r2SCAN run on Al₂ZnZr (No. 123) finished: electron–phonon coupling constant times mean square phonon energy (r2SCAN, including any spin–orbit correction) = 141 meV², electron-phonon-coupling-weighted log-average phonon energy = 24.8 meV
Eliashberg theory (on r²SCAN's linear response, with PBEsol's spin-orbit correction) run on Sc2Hf3N4 (P-3m1) finished: electron–phonon coupling constant times mean square phonon energy (r2SCAN, including any spin–orbit correction) = 564 meV², logarithmic average phonon frequency ω_log in r2SCAN, including any spin-orbit correction = 23.7 meV
r2SCAN run on cubic perovskite BaNbO3 (Pm-3m) finished: electron–phonon coupling constant times mean square phonon energy (r2SCAN, including any spin–orbit correction) = 474 meV², logarithmic average phonon frequency ω_log in r2SCAN, including any spin-orbit correction = 38.2 meV, μ₀H_c(0 K) = 0 mT
r2SCAN run on AlSe₃Y₄ (No. 221) finished: electron–phonon coupling constant times mean square phonon energy (r2SCAN, including any spin–orbit correction) = 71 meV², logarithmic average phonon frequency ω_log in r2SCAN, including any spin-orbit correction = 15.6 meV
Eliashberg theory (on r²SCAN's linear response, with PBEsol's spin-orbit correction) run on PdTi₂W (No. 123) finished: electron–phonon coupling constant times mean square phonon energy (r2SCAN, including any spin–orbit correction) = 198 meV², electron-phonon-coupling-weighted log-average phonon energy = 18.5 meV